| formula | symmetry | case | method | remark | result | measured |
|---|---|---|---|---|---|---|
| pristine W(110) slab | - | band of the symmetric W-C stretch of C bonded to Mo, O and three W (mixed with the skeletal bend at C bonded to Mo, O and three W; the higher in wavenumber of 2 such; one mode per cell) at the reacting site after the step Mo(CO)6 → Mo(CO)5* + CO*, 1.1 nm² cell | GGA-PBEsol | not checked against measurements; the product may have lower forms | absolute IR intensity A per cell (E-field perpendicular to the surface) 25 km/mol | - |
| gaseous Co(acac)(C2H4)⁺ | - | quartet, cation of: (acetylacetonato)(ethylene)cobalt | r2SCAN-D4//ωB97X-D3(BJ) | - | ΔE_elec (doublet − quartet) 0.30 eV | - |
| zinc-blende GaAs | F-43m, No. 216 | vacancy–gallium complex (VAs–GaAs), in its lowest form at each charge | DD-r2SCAN | - | lowest principal elastic dipole moment at charge +1 and EF = Ev (positive sign: defect expands the lattice) 6.5 eV; middle eigenvalue of the elastic dipole tensor, charge state +1, EF at the valence band maximum (positive for lattice expansion) 11.7 eV; largest principal elastic dipole component, q = +1, Fermi level referenced to and set at the VBM (positive sign for lattice dilation) 12.6 eV | - |
| Ni(CH2CHCH2)2 adsorbed on (110)-oriented, Al/Ni-terminated NiAl after predeposition of 12.8 Al atoms per nm² | - | 0.94 nm² cell | RPBE//rev-vdW-DF2 | the same calculation in rev-vdW-DF2 missed its lab check on clean surfaces; the surface itself rearranges | surface binding energy of the adsorbate, Eb (negative if bound) -0.84 eV | - |
| cubic MgZn3Se4 | P-43m, No. 215 | boron interstitial (B_i), an ordered alloy | HSE | a lower state may be missing; the host's gap may be too narrow; this method missed its lab check | ε(3+/+) − Ev 1.02 eV; Ec − ε(3+/+) 1.62 eV | - |
| GaSb | F-43m | under a constant hydrostatic pressure of 4 GPa | GGA-PBEsol | - | lattice parameter a 5.980 Å | GaSb (zincblende, F-43m) at ambient pressure: a = 6.105 Å |
| rutile GeO2 | P42/mnm | Be on Ge's site | r²SCAN | - | net atomic charge of Be from Bader analysis, defect charge state 0 1.79 e; net atomic charge of Be from Bader analysis, defect charge state -1 1.80 e; net atomic charge of Be from Bader analysis, defect charge state -2 1.80 e | - |
| an extra O atom in amorphous VN | - | begun with parallel moments, mean over cells | GGA-PBEsol | not checked against measurements; a most stable site has a host atom moved to another place, and a lower one may have been missed; the glass itself settled at a site, which makes this unsure; the magnetic state may change with the impurity at a site; a learned potential made the glass | zero-point correction to the solution energy at the most stable site (from triplet O2 gas) 0.04 eV | - |
| aqueous Zr–N bond cleavage by H2O2 (O–O bond intact) in the Zr(OH)3-NHZr(OH)3 cluster model of an oxidized zirconium nitride surface | - | 3 further explicit waters, etchant at 1 mol/L, a path on which the metal first binds the new group | LC-ωPBE-D3(BJ)/SMD//B3LYP-D4 | this method missed its lab check; includes the metal's uptake of water; the metal may hold too few waters; forms with a further bridge, which can be much lower, were left out | Gibbs energy of activation Δ‡G for TS1 measured from the isolated reactants (formation of the Zr-O bond, 25 °C) -122.5 kJ/mol; Gibbs free energy of the second transition state (H transfer) relative to the separated reactants at 25 °C -126.1 kJ/mol | - |
| gas-phase reaction WOF3I + HI → WOF2I2 + HF | - | - | PW6B95-D3(BJ)//ωB97X-D3(BJ) | the same calculation in ωB97M-V missed its lab check on transition metals' reaction enthalpies | ΔHr(T = 298 K) 21.4 kJ/mol | - |
| the aqueous cleavage of the W-O bond of WO2(OH)-OWO2OH (a cluster model of WO3) by acid hydrolysis with H3O⁺ | - | 1 further explicit water, etchant at 1 mol/L, hydrolysis | PBE0-D3(BJ)/SMD//B3LYP-D4 | this method missed its lab check; the change with temperature is unreliable; rough, as its top isn't a saddle; the metal has fewer neighbors than in many solids, so may react far more easily than its film; the metal may hold too few waters; with so few waters the barrier may be far off; ωB97M-V's barriers on metals are below measured ones; forms with a further bridge, which can be much lower, were left out | common logarithm of the transition-state theory (TST) rate per bond per second in 1 molar etchant at 80 °C 3.4; common logarithm of the transition-state theory (TST) rate per bond per second in 1 molar etchant at 160 °C 3.5 | - |
| gaseous Zn(nBu) | - | name: butylzinc | binary-encounter-Bethe (BEB) theory on G0W0 levels//ωB97X-D3(BJ) | not checked against measurements | Maxwellian electron-impact ionization rate coefficient at Te = 2 eV 7.9e-16 m³/s; Maxwellian electron-impact ionization rate coefficient at Te = 3 eV 4.6e-15 m³/s; Maxwellian electron-impact ionization rate coefficient at Te = 5 eV 2.4e-14 m³/s; Maxwellian electron-impact ionization rate coefficient at Te = 10 eV 1.1e-13 m³/s | - |
| near-interface V_Ga, fully strained (pseudomorphic) Al0.5Ga0.5N on GaN(0001) | - | 3.5 Å into the Al0.5Ga0.5N from interface 2, the N face, (000-1), of GaN against Al0.5Ga0.5N, at a site bonded to 4 N | HSE | one site in one model | spin-only total magnetic moment of the supercell, charge state -1 2 μ_B; d(N–N), shortest across the vacancy in the -1 charge state 3.46 Å; highest Hirshfeld atomic spin density, on N, q = -1 0.72 μ_B | - |
| cubic BAs | F-43m, No. 216 | substitutional platinum on the boron site (PtB) | DD-RSH-CAM | spin-orbit coupling matters here, and is left out; less sure for a partly filled d or f shell | ε(+/0) − Ev 0.61 eV; Ec − ε(+/0) 1.19 eV; ε(0/-) − Ev 1.23 eV; Ec − ε(0/-) 0.57 eV | - |
| In-Ga-Zn oxide (amorphous, 10:1:1 metal atomic ratio) | - | O atom (bonded to 4 In at 2.05 to 2.28 Å), defect-free, quenched sample 7 | r²SCAN | such values missed their lab check; a learned potential made the glass | oxygen-17 quadrupolar coupling C_Q -3.19 MHz; quadrupolar asymmetry parameter ηQ 0.31 | - |
| Zn2SnO4 (P4122) doped to 3.1×10²¹ cm⁻³ with Ti on the Zn sublattice (12.5% of sites) | - | periodic array of neutral dopants, site beside 6 O, at the undoped r2SCAN lattice, no spin-orbit coupling | HSE06 on r2SCAN geometries | this method missed its lab check | optical (conductivity) effective mass of electrons 0.599 m0; intraband plasma frequency 2.67 eV | - |
| CH3CC adsorbed on Al/Rh-terminated RhAl(110) precovered with 4.9 AlCl per nm² | - | 1.01 nm² cell | r2SCAN+rVV10//rev-vdW-DF2 | the same calculation in rev-vdW-DF2 missed its lab check on clean surfaces | ΔE_form (ref. CH4(g) and H2(g)) 4.29 eV; shift in adsorption energy vs. the clean surface (positive if weaker) 0.53 eV | - |
| chlorine-passivated Si0.5Ge0.5(100)-2×1 surface (one Cl on each dimer atom) | - | C atom (in C6H16NSi; bonded to 3 H and C; one of 4 alike) of reacted SiH3(NiPr2) (split into C6H16ClNSi (with Cl from the slab, with no bond to the surface) and H (on Ge)), coverage 0.82 per nm² | HSE06 ΔSCF on r2SCAN+rVV10 geometries | its lab check passed, but had no case like this; one random arrangement of the alloy; other products may be lower | C 1s BE (vs. E_vac of the adsorbate-free surface, one-point calibration to experiment) 289.64 eV | - |
| amorphous In-Zn oxide (In:Zn = 1:2) | - | O atom (of a hydroxyl; neighbours Zn at 1.92 Å (which has 4 O), In at 2.14 Å (4 O); H at 0.984 Å; 0.98 Å from the defect) at interstitial H (charge -1; as a hydroxyl; nearest metals Zn at 2.4 Å, Zn at 2.4 Å, In at 2.6 Å, In at 2.7 Å and Zn at 2.7 Å) | r²SCAN | not checked against measurements; a learned potential made the glass; it may ionize in a larger cell; metals trap two of the electrons, and in HSE06 such forms are almost never as stable as charge +1; includes a lasting rearrangement of the glass; without the cell's charged background, about 0.2 eV higher per unit of positive charge; with the core hole its sign may differ | initial-state O 1s core-level binding energy shift relative to the O average in the defect-free film 0.64 eV; O 1s binding energy shift in the initial-state approximation, relative to the same atom without the defect 0.27 eV | - |
| amorphous Ga-Zn oxide (Ga:Zn = 1:5) | - | O atom (bonded to 4 Zn; 3.54 Å from the defect) at interstitial H (charge -1; as a hydroxyl; nearest metals Zn at 2.5 Å, Zn at 2.5 Å, Zn at 2.6 Å, Zn at 2.6 Å and Zn at 2.9 Å) | LAK on r2SCAN geometries | such values missed their lab check; a learned potential made the glass; it may ionize in a larger cell; metals trap two of the electrons, and in HSE06 such forms are almost never as stable as charge +1; includes a lasting rearrangement of the glass | oxygen-17 quadrupolar coupling C_Q 2.90 MHz | - |
| elementary step SiH3N(CH3)2* ⟶ N(CH3)2* + SiH3* on TaSi2(10-12) (Si termination) precovered with 7.9 CH3/nm² | - | 1.53 nm² cell | rev-vdW-DF2 | this method missed its lab check on clean surfaces' barriers; the layer has a lower arrangement that the search missed; the saddle has no imaginary mode on a rigid slab; the surface itself rearranges; the layer rearranges into a higher form than its reference, and a lower one may exist; it binds differently on the clean surface | TS energy shift, covered minus clean surface, gas-referenced 2.30 eV | - |
| CaO (100) surface, no adsorbates | - | reaction Ca* + CH3OH(g) → Ca(OCH3)* + H* (on O) at a top Ca atom (originally bonded to 5 O), 1.37 nm² cell | r2SCAN+rVV10 | not checked against measurements | reaction energy of the ligand's uptake -1.12 eV | - |
| fluorinated m-ZrO2(-111) at 18.0 F/nm² | - | etch step *ZrF4 + *O + HF(g) + HF(g) → *ZrF4-F + *O-H + HF(g) (HF splitting its H-F bond over ZrF4 and O, with a second HF as the proton's relay), at a site with one Zr that starts bonded to O at 1.97, O at 1.99, O at 2.24, F at 2.02, F at 2.07, F at 2.16 and F at 2.36 Å, 1.33 nm² cell | r2SCAN+rVV10 | not checked against measurements; a better way to the gas may need less; the surface is metastable, as it has a lower form | desorption energy of the gas-phase product 0.56 eV | - |
| bare Ru(0001) | - | band of the symmetric Si-C stretch of CH3 bonded to Ru and Si (one mode per cell) at the reacting site after the step SiHMe3 → SiMe3* + H*, 1.0 nm² cell | rev-vdW-DF2 | not checked against measurements; the product may have lower forms | absolute IR intensity A per cell (E-field perpendicular to the surface) 0.5 km/mol | - |
| adsorbed HCOOH splitting into adsorbed HCO and OH on Ir(211) predosed with 1.6 (Cp) per nm² | - | 1.82 nm² cell | rev-vdW-DF2 | this method missed its lab check on clean surfaces' barriers | barrier height from the adsorbed reactant to the transition state 0.42 eV; reverse activation barrier from the separately adsorbed products 1.22 eV | - |
| gaseous GaCl2(PH3) | - | name: dichloro(phosphine)gallium | binary-encounter-Bethe (BEB) theory on G0W0 levels//ωB97X-D3(BJ) | not checked against measurements | total electron-impact ionization cross section at 70 eV 15.2 Å²; total electron-impact ionization cross section at 100 eV 14.4 Å²; total electron-impact ionization cross section at 200 eV 11.2 Å²; total electron-impact ionization cross section at 500 eV 6.60 Å²; total electron-impact ionization cross section at 1000 eV 4.06 Å² | - |
| bare rhodium (111) facet | - | etch step CF4(g) → CF3 (on 1 Rh) + F (on 3 Rh) (CF4 breaking its C-F bond), 0.99 nm² cell | RPBE//r2SCAN+rVV10 | not checked against measurements; its electronic state is in doubt; r2SCAN+rVV10's magnetism here may be an artefact | pre-reaction adsorption energy, negative for a bound state 0.21 eV; ΔE from the separated reactants to the product 0.57 eV | - |
| gas-phase dissociative ionization e⁻ + Cr(acac) → Cr + acac⁺ (rearranged) + 2 e⁻ | - | acac: acetylacetonato | CCSD(T)//ωB97X-D3(BJ) | not checked against measurements | thermochemical onset at 0 K 12.01 eV | - |
| In-Ga-Zn oxide (amorphous, 3:1:2 metal atomic ratio) | - | O atom (bonded to 1 In and 2 Zn; 1.46 Å from the defect) at interstitial H (charge -1; as a hydroxyl; nearest metals Ga at 2.3 Å, Zn at 2.5 Å, In at 2.6 Å, In at 2.8 Å and Zn at 2.8 Å) | LAK on r2SCAN geometries | such values missed their lab check; a learned potential made the glass; it may ionize in a larger cell; metals trap two of the electrons, and in HSE06 such forms are almost never as stable as charge +1 | oxygen-17 quadrupolar coupling C_Q 2.55 MHz | - |
| α-cristobalite SiO2(101) with a single-silanol density of 4.9 nm⁻² | - | loss peak (mostly the symmetric C-H stretch of CH3 bonded to Si) in the infrared difference spectrum (after less before, reacting groups only, field normal to the surface, 20 cm-1 line width) of the step O-SiMe3* + GaMe3 → O-GaMe2* + SiMe4 (earlier: SiMe3(NMe2) binds at O-H and loses NMe2 as HNMe2), 1.6 nm² cell | r2SCAN+rVV10 | not checked against measurements; the product may have lower forms | infrared (IR) absorption intensity lost per simulation cell, as for one line of the same height 1.7 km/mol | - |
| α-Al2O3 | R-3c, No. 167 | vacancy–hafnium complex (VAl–HfAl), charge +2, spin 2, about C1 symmetry, nucleus: Hf with 6 O at 1.93 to 2.22 Å, part of the defect, 4.4 Å from the atom with the most spin | DD-PBE0 on HSE06 geometries | the ground state is unsure | local spin population from Voronoi analysis -0.003 electrons | - |
| 4H-SiC(000-1), with one H on each top C atom, after replacing 1.0 H per nm² by F | - | reaction H(surface) + 1/2 F2(g) → F(surface) + 1/2 H2(g), 0.98 nm² cell | HSE06//r2SCAN+rVV10 | r2SCAN+rVV10 missed its lab check on metals; on the hexagonally stacked one of this polytype's two terraces | mean energy change of the reaction on going from zero to this coverage -1.33 eV | - |